DFT results

* TiN(111), with a full layer of O in the places of the next N, and H on one O in three, surface Ti atom (bonded to 3 O, and to O of the adsorbate; 0.6 Å above the adsorbate-free surface's top heavy atom) beside adsorbed atomic O, coverage 1.08 per nm²: PBEsol ΔSCF on r2SCAN+rVV10 geometries (remark: its lab check passed, but had no case like this; an idealized termination; a bond of the surface opens) core-level Ti 2p3/2 binding-energy shift (relative to the substrate's own line) 1.19 eV